Calculated properties

According to HSE06@PBE, In4Al4P4Sb3As [R3m] (+1% biaxial strain in the (0001) plane) has a theoretical minimum direct energy gap of 0.727 eV.

At the HSE06@PBE level, the lanthanum yttrium aluminum oxide LaYAl₂O₆ [R32] (-3% strain applied along the [0001] axis) shows a theoretical minimum direct energy gap of 6.705 eV.

According to HSE06@PBE, Cd₄Te₃Se [P-43m] (biaxially strained by +1.5% in the (111) plane) has a theoretical minimum direct energy gap of 1.268 eV.

At the HSE06@PBE level, chalcopyrite InGaP2 [I-42d] (+1.5% biaxial strain in the (001) plane) shows a theoretical minimum direct energy gap of 1.729 eV. Experimentally, unstrained Ga0.5In0.5P (alloy, F-43m) has a band gap of 1.9 eV (298 K, direct, random alloy (disordered Ga/In)).